Simulation summary

At the DFT-PBE level, WMo3O12 (space group Pm) (remark: doubtful: it includes the strain energy of another functional's geometry) shows an E_form of -1.95 eV per atom.